Simulation summary

When As4CdIn2SeTl2 (R3m) is calculated with MACE-MPA-0+D3(BJ) (machine-learned potential), the bulk modulus is 53 GPa.
We ran MACE-MPA-0 (machine-learned potential) on LaScNb2O8 (C2) and found that its bulk modulus is 126 GPa.
We ran GFN1-xTB (tight binding) on c-boron nitride and found that its bulk modulus is 390 GPa. As measured, BN (F-43m) has a bulk modulus of 400 GPa (zinc blende, 300 K).
When Sc3In2GaN6 (scandium indium gallium nitride) (C2) is calculated with PET-OMat-S+D3(BJ) (machine-learned potential), the bulk modulus is 191 GPa.
When CO6Si2 (C2) is calculated with SevenNet-l3i5 (machine-learned potential), the bulk modulus is 72 GPa.
We ran SevenNet-0 (machine-learned potential) on Sc2AlGaO6 (scandium aluminum gallium oxide) (R3) and found that its bulk modulus is 197 GPa.
We ran PET-MAD-S 1.6 (machine-learned potential) on Cd2HgS2Se (Cm) and found that its bulk modulus is 54 GPa.
When ScIn3Al2N6 (scandium indium aluminum nitride) (Cm) is calculated with PET-OMat-S (machine-learned potential), the bulk modulus is 141 GPa.